Task: estimate the r2SCAN meta-GGA result for Ag1 Ba12 Pd6 (space group Im-3, cubic).
Answer: Pd quadrupolar coupling constant C_Q (absolute value) 120 MHz, maximum palladium nuclear quadrupole resonance (NQR) frequency 34.2 MHz and electric field gradient V_zz at Ag 0.00 ×10²¹ V/m²

Q: What does r2SCAN+rVV10 give for Ba3 O1 Si1 (space group C2/m, monoclinic)?
A: The product of resistivity and electron mean free path along the least favourable axis is 353 ×10⁻¹⁶ Ω m².

Task: estimate the r2SCAN meta-GGA result for Ag1 Mg1 Sr4 (space group P21/m, monoclinic).
Answer: density of states at the Fermi level 0.82 per eV per atom and Sommerfeld parameter γ from the bare DOS at E_F 11.58 mJ/(mol K²)

Q: What does r2SCAN meta-GGA give for Cu2 Ge1 S3 Te1 Zn1 (space group Cm, monoclinic)?
A: The S a-axis RMS displacement at 298 K is 0.093 Å, the RMS atomic displacement (S, b axis, 298 K) is 0.094 Å and the rms displacement of S along c at 298 K is 0.092 Å.